DFT results

At the r²SCAN level, Pt4SnB2 (I4/mcm) shows a formation energy of -0.2 eV/atom.
At the r²SCAN level, Ta₂NaRbO₆ (#160) shows a formation energy of -2.8 eV/atom.